Calculated properties

orthorhombic PbB4O7 (Pmn21, no. 31)
functional: r2SCAN
electron effective mass: 0.66 electron masses

hexagonal LuInO3 (P63cm, no. 185)
functional: HSE06 with spin-orbit coupling where it matters, over all directions
electron effective mass: 0.37 electron masses

orthorhombic KCu2VS4 (Ama2, no. 40)
functional: r2SCAN, without spin-orbit coupling, over all directions
electron effective mass: 4.53 electron masses

trigonal CsK2Sc(PO4)2 (P-3m1, no. 164)
functional: r2SCAN+rVV10
electron effective mass: 1.56 electron masses